Calculations on CrC (Fm-3m) (+1.6% biaxial strain in the (110) plane, other dimensions held) with optB88-vdW yield a calculated band gap of 0.00 eV.

With PBEsol+D3(BJ), we obtain for K2LiF3 (C2/c) a calculated band gap of 6.06 eV.

With HSE06, we obtain for CaAu2AgZn2 (P-3m1, No. 164) (-3% (0001) biaxial strain, out-of-plane dimension fixed) a calculated band gap of 0.00 eV.

Calculations on LiKSO4 (I-4, No. 82) with r2SCAN yield a calculated band gap of 6.08 eV.

Calculations on Rb2PdF3Cl (Amm2, No. 38) with PBEsol yield a calculated band gap of 1.63 eV.

Calculations on Sr4ZnO5 (I4, No. 79) (in the unit cell of Ca4ZnO5) with HSE06 yield a calculated band gap of 4.79 eV.

Calculations on NbRuIrCo (Pmmm) (+1.6% biaxial strain in the (001) plane) with r²SCAN+rVV10 yield a calculated band gap of 0.00 eV.

Calculations on Zn4As2IBr (I-4, No. 82) (ε_biax = +1.6% in the (100) plane) with HSE06 yield a calculated band gap of 2.11 eV.